{"formula": "free-standing GeO2(100) (α-PbO2-type parent phase, Pbcn, No. 60, thickness of 2 cation layers)", "case": "indices defined for lattice constants 4.3, 5.3, 4.8 Å, nothing adsorbed", "xc": "r2SCAN+rVV10", "remark": "not checked against measurements", "parent-crystal energy referenced to the bulk P42/mnm rutile phase [meV per cation]": 99.7}